Calculated properties

At the r2SCAN+D3(BJ) level, a nanosheet of ordered Hf0.5Zr0.5SeTe (#10) (2 layers thick) shows a mean nearest-neighbor separation of 2.743 Å, a distance between the outermost atomic planes of 10.24 Å and an average interlayer distance d of 6.586 Å. According to PBE+D3(BJ), a sheet of HfSeTe (P3m1) (1 layer) has a mean nearest-neighbor separation of 2.740 Å, a distance between the outermost atomic planes of 3.369 Å and a length of lattice vector a of 3.817 Å. At the GGA-PBE level, the Sc3Cd(0001) surface (#194) (film thickness 13.0 Å) shows a mean nearest-neighbor separation of 3.139 Å, a slab thickness between the outermost nuclei of 10.44 Å and a separation of the closest pair of atoms of 3.095 Å. At the GGA-PBEsol level, the (001) surface of alpha-cristobalite GeO2 (P41212) (7.2 Å film) shows a mean nearest-neighbor separation of 1.714 Å, a slab thickness between the outermost nuclei of 6.589 Å and a separation of the closest pair of atoms of 1.629 Å. According to GGA-PBE, the In2AlP2As(11-20) surface (#156) (film thickness 6.2 Å) has a mean nearest-neighbor separation of 2.477 Å, a slab thickness between the outermost nuclei of 4.953 Å and a separation of the closest pair of atoms of 2.334 Å. At the r²SCAN level, the NaCl-type yttrium monosulfide(001) surface (film thickness 21.8 Å) shows a mean nearest-neighbor separation of 2.720 Å, a slab thickness between the outermost nuclei of 19.73 Å and a separation of the closest pair of atoms of 2.632 Å. At the GGA-PBEsol level, the ordered Hf0.5Zr0.5N(001) surface (#141) (film thickness 9.0 Å) shows a mean nearest-neighbor separation of 2.193 Å, a slab thickness between the outermost nuclei of 6.941 Å and a separation of the closest pair of atoms of 2.102 Å. According to GGA-PBE, the (110) surface of BSb (F-43m) (9.3 Å film) has a mean nearest-neighbor separation of 2.251 Å, a slab thickness between the outermost nuclei of 7.877 Å and a separation of the closest pair of atoms of 2.218 Å. According to GGA-PBEsol, the (10-10) surface of C14 Mg2Y (P63/mmc) (15.6 Å film) has a mean nearest-neighbor separation of 3.100 Å, a slab thickness between the outermost nuclei of 14.17 Å and a separation of the closest pair of atoms of 2.893 Å. According to GGA-PBEsol, the ordered In0.2Ga0.4Al0.4As(11-20) surface (#160) (film thickness 8.1 Å) has a mean nearest-neighbor separation of 2.458 Å, a slab thickness between the outermost nuclei of 7.155 Å and a separation of the closest pair of atoms of 2.426 Å. According to GGA-PBEsol, the dichromium carbide(10-10) surface (#164) (film thickness 9.7 Å) (remark: doubtful) has a mean nearest-neighbor separation of 1.915 Å, a slab thickness between the outermost nuclei of 8.196 Å and a separation of the closest pair of atoms of 1.883 Å. At the GGA-PBEsol level, the Sn3SSe2(10-10) surface (#164) (film thickness 14.4 Å) shows a mean nearest-neighbor separation of 2.759 Å, a slab thickness between the outermost nuclei of 13.36 Å and a separation of the closest pair of atoms of 2.665 Å. At the GGA-PBE level, the rock salt tantalum carbide(110) surface (#225) (film thickness 9.5 Å) shows a mean nearest-neighbor separation of 2.172 Å, a slab thickness between the outermost nuclei of 7.934 Å and a separation of the closest pair of atoms of 2.103 Å. According to GGA-PBEsol, a (001) film of NiSi (about 11 Å thick, with Pt for the outermost Ni) has a mean nearest-neighbor separation of 2.279 Å, a distance between the outermost atomic planes of 10.23 Å and a shortest interatomic distance between a substituted site and the remainder of the film of 2.386 Å. According to r²SCAN, the cubic gallium antimonide(110) surface (film thickness 8.6 Å) has a mean nearest-neighbor separation of 2.644 Å, a slab thickness between the outermost nuclei of 7.094 Å and a separation of the closest pair of atoms of 2.631 Å. At the GGA-PBEsol level, a (001) slab of lithium iodide (thickness of about 15 Å, with substitution of the outermost Li by Cu) shows a mean nearest-neighbor separation of 2.747 Å and a distance between the outermost atomic planes of 11.90 Å. According to GGA-PBEsol, the SnSi2CGe2(010) surface (#44) (film thickness 5.8 Å) has a mean nearest-neighbor separation of 2.234 Å, a slab thickness between the outermost nuclei of 4.808 Å and a separation of the closest pair of atoms of 1.910 Å. At the r²SCAN level, the (100) surface of Na3BiO4 (I-42m) (13.1 Å film) shows a mean nearest-neighbor separation of 2.090 Å, a slab thickness between the outermost nuclei of 12.26 Å and a separation of the closest pair of atoms of 1.980 Å. At the GGA-PBEsol level, the bcc strontium(110) surface (film thickness 9.9 Å) shows a mean nearest-neighbor separation of 3.966 Å, a slab thickness between the outermost nuclei of 6.405 Å and a separation of the closest pair of atoms of 3.966 Å. According to rev-vdW-DF2, a nanosheet of ordered Sn0.5Ge0.5S (#26) (3 layers thick) has a mean nearest-neighbor separation of 2.507 Å, a distance between the outermost atomic planes of 13.69 Å and an average interlayer distance d of 5.453 Å. At the GGA-PBEsol level, the ZrPtSi2(010) surface (#31) (film thickness 11.5 Å) shows a mean nearest-neighbor separation of 2.510 Å, a slab thickness between the outermost nuclei of 10.21 Å and a separation of the closest pair of atoms of 2.374 Å. According to GGA-PBEsol, the Cd2NF(11-20) surface (#166) (film thickness 3.5 Å) has a mean nearest-neighbor separation of 2.205 Å, a slab thickness between the outermost nuclei of 1.629 Å and a separation of the closest pair of atoms of 2.176 Å. According to GGA-PBEsol, the (11-20) surface of InGaS3 (R3c) (12.7 Å film) has a mean nearest-neighbor separation of 2.310 Å, a slab thickness between the outermost nuclei of 13.11 Å and a separation of the closest pair of atoms of 2.233 Å. According to GGA-PBE, the zinc blende cadmium telluride(110) surface (film thickness 4.7 Å) has a mean nearest-neighbor separation of 2.774 Å, a slab thickness between the outermost nuclei of 2.829 Å and a separation of the closest pair of atoms of 2.774 Å.